DFT results

| compound | space group | case | theory | result | observed |
|---|---|---|---|---|---|
| ordered MgSiAs1.5P0.5 | C2 | - | DFT-r2SCAN | formation energy E_f of the most favorable swap defect between two different elements 1.68 eV | - |
| Tl2Ag2GeTe4 | Ibam | (100) surface | DFT-r2SCAN | specific surface energy 0.20 J/m^2 | - |
| CoSc7Br12 | R-3 | - | the study of doping limits (r²SCAN+rVV10, against HSE06's band edges) | p-type doping limit above the VBM -0.66 eV | - |
| KAgSe | P4/nmm | - | DFT-HSE06 | computed min. direct gap 1.37 eV; computed energy gap including spin-orbit interaction 1.27 eV; theoretical density 4.73 g/cc; formation energy with respect to competing phases 25 meV atom⁻¹ | density 4.84 g/cm³ (PbFCl type, X-ray density, X-ray diffraction) |
| Lu2MgTe4 | Fd-3m | - | derived from HSE06, and from the study of doping limits (r²SCAN, against HSE06's band edges) | Fermi energy range ΔEF between the two doping limits 2.35 eV | - |
| ordered BeGe0.5Si0.5N2 | Pc | - | DFT-r2SCAN | theoretical density 4.14 g/cc; formation energy with respect to competing phases 3 meV atom⁻¹; E_coh 5.49 eV atom⁻¹ | - |
| NaAlSiO4 | P213 | - | DFT-r2SCAN | magnetic moment 0.00 μB/atom | - |
| TaW3 | Fm-3m | (211) surface | r²SCAN+rVV10 | workfunction 4.28 eV | - |
| Ba4Y2Cu7O15 | Cmmm | - | DFT-HSE06 | computed electronic band gap 0.00 eV | - |
| Y7MnIn8Te16 | R-3m | - | HSEsol | ΔHf -1.04 eV atom⁻¹ | - |
| Al4TiO8 | C2/m | start: r²SCAN | G₀W₀@r²SCAN | smallest direct energy gap from single-shot GW with r²SCAN orbitals and eigenvalues 5.20 eV; r2SCAN-based G0W0 direct–fundamental gap difference 0.01 eV | - |
| Zn2BeO3 | Cmc21 | - | r²SCAN+rVV10 | magnetic moment 0.00 μB/atom | - |